According to ωB97X-D3(BJ), the abstraction reaction Ta(CH3)3Cl2 + NH2 → Ta(CH2)(CH3)2Cl2 + NH3 in the gas phase has a Hirshfeld charge on the Ta in the first product of 0.65 e, a N-H distance (new bond in the second product) of 1.01 Å, a N-H Mayer bond order (new bond in the second product) of 1.00 and a Hirshfeld charge on the N in the second product of -0.33 e.